DFT results

| crystal | symmetry | system | functional | remark | result | observed |
|---|---|---|---|---|---|---|
| FeLiC2O6 | R32 | - | PBE+D2 | doubtful | CBM effective mass 6.28 m0 | - |
| Sr2AsF | P4/mmm | biaxial ε_∥ = -1%, (001) plane | DFT-LDA | without LO-TO splitting | highest Γ-point phonon frequency 281 1/cm | - |
| NaMoSO | R3m | +2% biaxial strain in the (0001) plane | DFT (PBE) | - | D(E) averaged from about 0.2 eV below to about 0.2 eV above E_F 0.450 states/eV per atom; Fermi-surface average of v_F 4.307 10⁵ m/s | - |
| In5N2P3 | Cm | - | r2SCAN meta-GGA | - | theoretical electronic band gap 0.00 eV | - |
| YCrCo8Si4 | I4/mcm | - | DFT (PBE) | - | lattice parameter a 7.721 angstrom; unit cell dimension c 11.55 angstrom | - |
| ScYSi2O7 | C2/m | - | MACE-MPA-0 (machine-learned potential) | - | formation energy from the elements -3.36 eV/atom | - |
| α-quartz SiO2 | - | -1.5% (0001) biaxial strain, out-of-plane dimension fixed | r²SCAN+rVV10 | - | theoretical electronic band gap 6.23 eV | unstrained SiO2 (quartz, P3121): band gap 9.0 eV (approximate) |
| ZrWS4 | P2/m | - | optB88-vdW | - | formation energy from the elements -1.22 eV/atom | - |
| GaSb | F-43m | on the lattice of InSb | r2SCAN meta-GGA | - | bulk modulus B 16 GPa | unstrained GaSb (zincblende, F-43m): bulk modulus 57 GPa |
| Bi2Te2Se | - | freestanding sheet, in-plane ε_xx = ε_yy = -0.75% | PBE+rVV10L | - | hole effective mass m_h* harmonically averaged over directions 0.337 m0; strain energy E_s 0.903 meV atom⁻¹; avg. in-plane σ_2D (tension > 0) -0.580 N/m | - |
| Zn2ScAu | Fm-3m | - | DFT (PBE) | - | lattice parameter a 6.425 angstrom; mass per unit volume 9.333 g cm⁻³; mean NN distance 2.782 angstrom | - |
| SnGe3 | P-4m2 | biaxial ε_∥ = -1%, (100) plane | DFT (PBE) | - | unit cell dimension c 5.952 angstrom; mass per unit volume 5.266 g cm⁻³; mean NN distance 2.552 angstrom; shortest center-to-vertex distance in the Sn coordination polyhedron 2.641 angstrom; distance from Sn to its farthest first-shell neighbor 2.649 angstrom; relative change in the (100) interplanar spacing 0.543 % | - |
| Pb4C3Ge | P-4m2 | - | PET-OMat-S (machine-learned potential) | - | atomic volume 22.4 Å3/atom | - |
| VSnOF5 | C2/m | - | PBE+U | - | magnetic moment per atom 0.12 μ_B/atom | - |
| LiSbO2 | R-3m | - | MACE-MPA-0 (machine-learned potential) | - | bulk modulus B 80 GPa | - |
| Pd2PtCoSi4 | Pm | - | MACE-MPA-0 (machine-learned potential) | - | G_VRH 68.39 GPa; Hill-averaged Young's modulus 180.5 GPa; Poisson's ratio from the Hill-averaged bulk and shear moduli 0.319; longitudinal wave velocity of the polycrystalline aggregate 5.504 km s⁻¹; aggregate shear-wave velocity V_S 2.835 km s⁻¹; Θ_D (elastic) 391.0 K | - |
| GaInO3 | R3c | biaxial ε_∥ = -0.8%, (0001) plane | DFT (PBEsol) | - | relative change in the (0001) interplanar spacing 0.717 % | - |
| Co4Fe | I4/mmm | +2% uniaxial deformation along [100], cell otherwise fixed | DFT-LDA | - | D(E) averaged from about 0.2 eV below to about 0.2 eV above E_F 1.077 states/eV per atom; DOS spin polarization near E_F -51.18 %; highest spin moment of any atom 2.481 μB | - |
| MoTiN2 | P6_3/mmc | - | revPBE | - | theoretical electronic band gap 0.00 eV | - |
| CdPbTe2 | P3m1 | - | WC | - | theoretical minimum direct energy gap 1.195 eV | - |
| BiAgLi2 | Cmcm | - | PBEsol+D3 | - | bulk modulus B 39 GPa | - |
| Sr2MnVO6 | P4/mmm | at 4 GPa | DFT (PBEsol) | doubtful | highest spin moment of any atom 2.630 μB | - |
| InCuO | P-42m | - | DFT (PBEsol) | - | lattice parameter a 4.280 angstrom; unit cell dimension c 11.05 angstrom; mass per unit volume 6.380 g cm⁻³; mean NN distance 1.995 angstrom | - |
| InGaAl2O6 | R3 | - | SevenNet-l3i5 (machine-learned potential) | - | G_VRH 91.41 GPa; Hill-averaged Young's modulus 237.0 GPa; elastic tensor component C11 355.9 GPa; elastic tensor component C12 149.7 GPa; elastic tensor component C13 106.3 GPa; elastic tensor component C33 316.5 GPa | - |
| TiHfO4 | I-4m2 | biaxial ε_∥ = +1.6%, (001) plane | r2SCAN meta-GGA | - | atomic volume 12.9 Å3/atom | - |
| PdPtSi2 | P2_1/m | under uniaxial strain of -1% in the [100] direction | DFT (PBEsol) | - | theoretical electronic band gap 0.00 eV | - |
| cubic WO3 | - | biaxial ε_∥ = -2%, (110) plane | HSE06@PBE | - | theoretical electronic band gap 2.10 eV | WO3 (P21/c): band gap 2.7 eV (n-type) |
| WGeO4 | P2_13 | - | DFT (PBE) | - | atomic volume 18.7 Å3/atom | - |
| Li4Br3Cl | Pm-3m | +3.38% shear strain between [001] and [110] | DFT (PBE) | - | strain energy E_s 1.444 meV atom⁻¹; shear stress σ_s 0.683 GPa | - |
| TaVO4 | Cmmm | under 5 GPa pressure | DFT (PBEsol) | - | distance from Ta to its farthest first-shell neighbor 1.992 angstrom; change in cell volume -2.105 % | - |
| CoMoSi2 | P4/mmm | - | MACE-MPA-0 (machine-learned potential) | without LO-TO splitting | highest Γ-point phonon frequency 318 1/cm | - |
| Cu2Sn3CdO6 | P4mm | biaxial ε_∥ = -1.5%, (001) plane | PBE+D3(BJ) | - | relative change in the (001) interplanar spacing 2.033 % | - |